DFT results

| formula | symmetry | case | functional | remark | largest on-site spin moment [Bohr magnetons] |
|---|---|---|---|---|---|
| Ba2FeTaO6 | Fm-3m | P4/mmm order with 100% unlike pairs | HSE | not the ground state | 4.237 |
| Ba2MnNiAs2N | P1, No. 1 | parallel (FM) spin order | HISS | - | 2.840 |